Calculated properties

| Compound | Symmetry | Case | Functional | Remark | Result |
|---|---|---|---|---|---|
| Li4Ba | P63/mmc | (10-11) surface, ending in Li over Li and Li | r2SCAN | - | work function 2.74 eV |
| AlTaO4 | Pbcn | interstitial H | r²SCAN with HSE06 band edges | further charges may be stable | emission linewidth at room temperature for hole capture by the 0 charge state 0.69 eV |
| Cu3PSe2S2 | Pmn21 | Se on S's site, in the growth that favours it most | r²SCAN with HSE06 band edges | - | formation energy at the VBM for charge state 0 0.01 eV; formation energy at the VBM for charge state -2 3.24 eV |
| Fe1 O4 S1 | Pnma | - | r²SCAN+U | - | closest S–O contact distance 1.47 Å; closest Fe–O contact distance 2.02 Å |
| Sb1.25In0.75S3 | Pnma | random alloy | r²SCAN+rVV10 | The cell didn't keep the structure that is given, since its atoms moved up to 1.2 Å from their sites, so its values are those of a distorted form | mean Sb–S bond distance in the given structure 2.78 Å; mean In–S bond distance in the given structure 2.69 Å |
| Ga2O3 | - | Ag migration by the interstitial mechanism, β-phase, charge +1 | RPA+ on r²SCAN's orbitals | this method missed its lab check | migration barrier along [0 1 0] 0.06 eV |
| Ge2 O6 Ti1(100) slab | C2/c | outermost layer half a layer of O, subsurface Ge, half a layer of O and O, from the bulk band edges | r2SCAN | - | EA 4.53 eV |
| X2 phase Y2SiO5(110) slab | - | outermost layer SiO2, subsurface O | r2SCAN | - | theoretical surface gap 4.47 eV |
| Er2Mg2Ru | I4/mmm | (103) surface, ending in half a plane of Ru over Er | r2SCAN | - | work function 3.46 eV |
| KAlSiO4 | P31c | (11-20) surface, ending in O over O and KAlSiO, from the bulk band edges | HSE06 | - | ionization potential (IP) 8.37 eV |
| As2 O6 S1 | P21212 | Sn at the As position | r²SCAN+rVV10 with HSE06 band edges | - | number of unpaired electrons per defect of charge +1 0.00; number of unpaired electrons per defect of charge 0 1; number of unpaired electrons per defect of charge -1 0.00 |
| CaGeO3 | I41/a | Ca vacancy, site 16f at 0.12 0.0 0.25, in the growth that favours it most | r²SCAN with HSE06 band edges | further charges may be stable | formation energy for EF in the middle of the band gap 3.14 eV |
| C1 Si1 | P3m1 | Si monovacancy, 1b position, (x, y, z) = (1/3, 2/3, 0.2), growth chemical potentials giving the defect its lowest E_form | r²SCAN with HSE06 band edges | - | formation energy for EF in the middle of the band gap 5.85 eV |
| O4 Sn3 | P21/c | N at the O position, 4e site at (0.1, 0.2, 0.72), most favorable growth conditions for the defect | r²SCAN+rVV10 with HSE06 band edges | further charges may be stable | formation energy for EF in the middle of the band gap 2.07 eV |
| Ir1 Mn1 O6 Sr1 | P312 | neutral Mn monovacancy, manganese-rich environment | r²SCAN+U | - | ΔEf 7.98 eV |
| Ba6 Cu1 Pd1(10-10) slab | P-31c | outermost layer Ba4Cu, subsurface Ba4Pd2 | r2SCAN | - | average surface stress (fxx + fyy)/2 (positive in tension) 0.2 N/m |
| Al4 O15 Sc2 Sr6 | C2 | Mg at the Al position, 4c lattice site at (0.19, 0.04, 0.76) in reduced coordinates | r²SCAN with HSE06 band edges | further charges may be stable | (0/1-) acceptor level above the valence band 1.39 eV; (0/1-) acceptor level below the conduction band 4.39 eV |
| monoclinic HfO2 | P21/c | Si on Hf's site next to Sr on Hf's site | HSE06 | the host may rearrange around Si_Hf–Sr_Hf(0); the host may rearrange around Sr_Hf(0) | Eb ((Si_Hf-Sr_Hf)⁰ formed from Si_Hf⁰ + Sr_Hf⁰, positive if bound) 1.82 eV |
| Cl6 Li1 Rb2 V1(010) slab | C2/m | outermost layer 2 Cl, subsurface Rb2LiVCl2, from the bulk band edges | HSE06 | - | ionization potential (IP) 7.56 eV |
| O8 Sr3 Ta2 | C2/c | - | r2SCAN | - | theoretical bandgap 4.46 eV |
| Ba2AlNbO6 | Fm-3m | Tm on Ba's site, in the growth that favours it most | r²SCAN with HSE06 band edges | further charges may be stable | formation energy at the VBM for charge state +1 -0.88 eV; formation energy at the VBM for charge state 0 2.93 eV |
| ordered Mg0.75Zn0.25O | Cmmm | Mg monovacancy, at (0, 0, 0), Wyckoff 2a | r²SCAN with HSE06 band edges | - | (1-/2-) double acceptor level above the valence band 1.69 eV; (1-/2-) double acceptor level below the conduction band 3.60 eV |
| NbRhSb | F-43m | (111) surface, ending in Nb over Rh | r2SCAN | - | work function 4.21 eV |
| fluorite CaF2 | - | Na at the Ca position next to Y at the Ca position | HSE06 | - | M_tot (q = +1) 1 Bohr magnetons; M_tot (q = 0) 0 Bohr magnetons |